Simulation summary

DFT (r2SCAN) run on W-Ag compound W₇Ag in Cmmm, No. 65, (100)-oriented surface, 6.3 Å slab finished: density of states within about 0.2 eV of the Fermi energy = 0.771 states/eV per atom